First-principles data

[DFT-r2SCAN] Al2B24C (Pnn2): Bader partial charge averaged over Al sites = 2.31 e, Bader partial charge averaged over B sites = -0.09 e, Bader partial charge averaged over C sites = -2.48 e
[r2SCAN+U] Na2BaCoV2O8 (P-3): Bader partial charge averaged over Na sites = 0.89 e, Bader partial charge averaged over Ba sites = 1.64 e, Bader partial charge averaged over Co sites = 1.49 e, Bader partial charge averaged over V sites = 2.23 e, Bader partial charge averaged over O sites = -1.17 e
[r2SCAN+rVV10] K2Ca3Cl8 (C2/m): Bader partial charge averaged over K sites = 0.87 e, Bader partial charge averaged over Ca sites = 1.59 e, Bader partial charge averaged over Cl sites = -0.82 e
[DFT-r2SCAN] Sr2Ir2Al3 (C2/m): Bader partial charge averaged over Sr sites = 1.31 e, Bader partial charge averaged over Ir sites = -3.46 e, Bader partial charge averaged over Al sites = 1.43 e
[r2SCAN+U] Ba4Fe3MoO12 (P4/mmm): Bader partial charge averaged over Ba sites = 1.59 e, Bader partial charge averaged over Fe sites = 1.92 e, Bader partial charge averaged over Mo sites = 2.87 e, Bader partial charge averaged over O sites = -1.25 e
[DFT-r2SCAN] ZnMnN (Cm): Bader partial charge averaged over Zn sites = 0.19 e, Bader partial charge averaged over Mn sites = 1.12 e, Bader partial charge averaged over N sites = -1.30 e
[r2SCAN+rVV10] cubic K2SnCl6 (Fm-3m): Bader partial charge averaged over K sites = 0.89 e, Bader partial charge averaged over Sn sites = 2.14 e, Bader partial charge averaged over Cl sites = -0.65 e
[DFT-r2SCAN] Fe5B3 (I4/mcm): Bader partial charge averaged over Fe sites = 0.44 e, Bader partial charge averaged over B sites = -0.74 e
[DFT-r2SCAN] Hf3Zn2Ga4 (C2/m): Bader partial charge averaged over Hf sites = 1.31 e, Bader partial charge averaged over Zn sites = -0.47 e, Bader partial charge averaged over Ga sites = -0.75 e
[r2SCAN+rVV10] CaAgSb (P63mc): Bader partial charge averaged over Ca sites = 1.41 e, Bader partial charge averaged over Ag sites = -0.40 e, Bader partial charge averaged over Sb sites = -1.01 e
[DFT-r2SCAN] MoTeO6 (R-3): Bader partial charge averaged over Mo sites = 2.98 e, Bader partial charge averaged over Te sites = 3.59 e, Bader partial charge averaged over O sites = -1.10 e
[r2SCAN+rVV10] Rb2Sr2US6 (C2/m): Bader partial charge averaged over Rb sites = 0.82 e, Bader partial charge averaged over Sr sites = 1.52 e, Bader partial charge averaged over U sites = 2.22 e, Bader partial charge averaged over S sites = -1.15 e
[DFT-r2SCAN] L12 AgAu3: Bader partial charge averaged over Ag sites = 0.30 e, Bader partial charge averaged over Au sites = -0.10 e
[DFT-r2SCAN] SrPd2As2 (P4/mmm): Bader partial charge averaged over Sr sites = 1.46 e, Bader partial charge averaged over Pd sites = -0.26 e, Bader partial charge averaged over As sites = -0.47 e
[r2SCAN+rVV10] Tl3CdPu2S6 (C2/m): Bader partial charge averaged over Tl sites = 0.60 e, Bader partial charge averaged over Cd sites = 1.01 e, Bader partial charge averaged over Pu sites = 1.90 e, Bader partial charge averaged over S sites = -1.10 e
[DFT-r2SCAN] La5Sn3As (P63/mcm): Bader partial charge averaged over La sites = 1.42 e, Bader partial charge averaged over Sn sites = -1.83 e, Bader partial charge averaged over As sites = -1.61 e
[DFT-r2SCAN] Ba6ZnIn5 (Cmmm): Bader partial charge averaged over Ba sites = 1.11 e, Bader partial charge averaged over Zn sites = -0.91 e, Bader partial charge averaged over In sites = -1.15 e
[r2SCAN+rVV10] RhIBr2 (C2/m): Bader partial charge averaged over Rh sites = 0.56 e, Bader partial charge averaged over I sites = -0.01 e, Bader partial charge averaged over Br sites = -0.28 e
[DFT-r2SCAN] BaYAgO3 (P2_1/m): Bader partial charge averaged over Ag sites = 0.42 e, Bader partial charge averaged over Ba sites = 1.51 e, Bader partial charge averaged over Y sites = 2.20 e, Bader partial charge averaged over O sites = -1.38 e
[DFT-r2SCAN] YPuAs2 (R-3m): Bader partial charge averaged over Y sites = 1.82 e, Bader partial charge averaged over Pu sites = 1.56 e, Bader partial charge averaged over As sites = -1.69 e
[DFT-r2SCAN] SrIn5Ga2 (Immm): Bader partial charge averaged over Sr sites = 1.40 e, Bader partial charge averaged over In sites = -0.09 e, Bader partial charge averaged over Ga sites = -0.49 e
[DFT-r2SCAN] ZnIn2SnO6 (R3): Bader partial charge averaged over Zn sites = 1.37 e, Bader partial charge averaged over In sites = 1.97 e, Bader partial charge averaged over Sn sites = 2.52 e, Bader partial charge averaged over O sites = -1.30 e
[DFT-r2SCAN] SrY2Ag2Al7 (R-3m): Bader partial charge averaged over Sr sites = 1.33 e, Bader partial charge averaged over Y sites = 1.43 e, Bader partial charge averaged over Ag sites = -1.24 e, Bader partial charge averaged over Al sites = -0.24 e
[r2SCAN+rVV10] Cs2PdBr3F (Amm2): Bader partial charge averaged over Cs sites = 0.86 e, Bader partial charge averaged over Pd sites = 0.57 e, Bader partial charge averaged over Br sites = -0.51 e, Bader partial charge averaged over F sites = -0.75 e
[DFT-r2SCAN] YPdSn3 (Cmmm): Bader partial charge averaged over Y sites = 1.68 e, Bader partial charge averaged over Pd sites = -1.09 e, Bader partial charge averaged over Sn sites = -0.20 e
[DFT-r2SCAN] Ba5CaAu4 (C2/m): Bader partial charge averaged over Ba sites = 0.91 e, Bader partial charge averaged over Ca sites = 1.43 e, Bader partial charge averaged over Au sites = -1.49 e
[DFT-r2SCAN] Hf3NbC4 (R-3m): Bader partial charge averaged over Hf sites = 2.06 e, Bader partial charge averaged over Nb sites = 1.88 e, Bader partial charge averaged over C sites = -2.01 e
[DFT-r2SCAN] SrZnP14 (Pnma): Bader partial charge averaged over Sr sites = 1.51 e, Bader partial charge averaged over Zn sites = 0.66 e, Bader partial charge averaged over P sites = -0.16 e
[DFT-r2SCAN] Ca3YRh8 (R3m): Bader partial charge averaged over Ca sites = 1.33 e, Bader partial charge averaged over Y sites = 1.71 e, Bader partial charge averaged over Rh sites = -0.71 e
[r2SCAN+U] K2CuCoF6 (P4/mmm): Bader partial charge averaged over K sites = 0.90 e, Bader partial charge averaged over Cu sites = 1.38 e, Bader partial charge averaged over Co sites = 1.56 e, Bader partial charge averaged over F sites = -0.79 e
[r2SCAN+rVV10] C10H10Cu2O12 (P2_1/c): Bader partial charge averaged over Cu sites = 1.29 e, Bader partial charge averaged over H sites = 0.53 e, Bader partial charge averaged over C sites = 0.70 e, Bader partial charge averaged over O sites = -1.24 e
[DFT-r2SCAN] FeIrCuGa (F-43m): Bader partial charge averaged over Fe sites = 0.64 e, Bader partial charge averaged over Ir sites = -1.25 e, Bader partial charge averaged over Cu sites = 0.07 e, Bader partial charge averaged over Ga sites = 0.54 e